Computed values

## clean Co(0001) surface, C atom (in CH3Zn; bonded to 3 H and Zn) of reacted ZnMe2 (split into CH3Zn (on Co) and CH3 (on Co)), coverage 1.19 per nm²
RPBE ΔSCF on r2SCAN+rVV10 geometries results
remark: not checked against measurements; other products may be lower; the hole is probably overscreened in this small cell; a charge-transfer final state, so the main line may lie higher
ΔBE(C 1s) + Φ(adsorbate-free surface), relative to C coordinated to 3 H and one Zn in gaseous ZnMe2: -1.60 eV

## amorphous phase of In-Ga-Zn-O with 2:1:2 cation stoichiometry, O vacancy holding one H (charge 0; as H on metal; the missing O was bonded to 2 In and 1 Ga; nearest metals Ga at 1.6 Å, In at 1.7 Å, Ga at 3.3 Å, In at 3.4 Å and Zn at 3.5 Å)
HSE06 on r2SCAN geometries results
remark: not checked against measurements; a learned potential made the glass; it may ionize in a larger cell; this form is never the stable one in HSE06
second-moment width √M<sub>2</sub> of the full In, Ga and H ESR hyperfine envelope: 664.8 mT
square root of the second central moment of the full EPR spectrum due to In, Ga and H hyperfine interactions without the nucleus contributing most: 11.5 mT
spin-density participation ratio normalised to a cell of about 160 atoms: 0.026